| crystal | case | functional | remark | Hf-177 isotropic HFCC [MHz] | ¹⁷⁷Hf anisotropic hyperfine parameter b (A∥ = a + 2b) [MHz] |
|---|---|---|---|---|---|
| monoclinic HfO2 | Ba_Hf–H_i center, charge 0, spin 1/2, about C1 symmetry, nucleus: Hf with 7 O at 2.00 to 2.77 Å, 2.77 Å from the atom with the most spin | PBEsol on HSE06 geometries | this charge is never the stable one; the isotropic part lacks core polarization | -11.7 | 0.04 |